formula	space group	system	theory	remark	result
Ta2Nb2CN3	I4/mmm	at 2.5 GPa	CHGNet 0.3.0 (machine-learned potential)	-	volume 11.0 Å3/atom
Pd4GeSi3	Pm	-	LAK	-	N(E) within ~0.2 eV of EF 0.221 states/eV per atom
pyrite-type platinum diphosphide	Pa-3	-	rev-vdW-DF2	-	calculated band gap 1.08 eV
FeB-type TiSi	Pnma	+3% uniaxial strain along [001], other dimensions held	DFT (r2SCAN)	-	lowest zone-center optical phonon frequency (negative if imaginary) 163.7 1/cm
ordered Sn0.375Ge0.625	Cm	-	PET-OMAD-S (machine-learned potential)	-	volume 27.1 Å3/atom
rock-salt ScN	Fm-3m	+3% uniaxial strain along [001], other dimensions held	AM05	-	strain-induced change in total energy 11.48 meV/atom; uniaxial stress (tension positive) 10.46 GPa
titanium orthosilicate	P2/c	-	rigid-ion Morse (force field)	doubtful: it relaxed to a cell whose proportions differ from the given one's by over 8%	volume 10.3 Å3/atom
TaCrC2	P-6m2	at 10 GPa	DFT (PBE)	-	unit-cell parameter a 3.527 Å; cell parameter along the c axis 4.179 Å; mass density 9.476 g cm⁻³; mean nearest-neighbour (NN) spacing 2.037 Å; shortest bond length from Ta to its first coordination sphere 2.037 Å; maximum first-shell bond length around tantalum 2.089 Å
Si4CGe3	Amm2	-	DFT (PBEsol)	-	volume 18.1 Å3/atom
ordered Hf0.125Ti0.875Si0.875Ge0.125	Pm	at 4.5 GPa	MS2	-	N(E) within ~0.4 eV of EF 0.348 states/eV per atom
PtCoNi2Si4	Pm	-	vdW-DF2	-	volume 14.1 Å3/atom
W2S3Se	P-3m1	+2.4% biaxial strain in the (0001) plane	r²SCAN+rVV10	-	lowest zone-center optical phonon frequency (negative if imaginary) 15.97 1/cm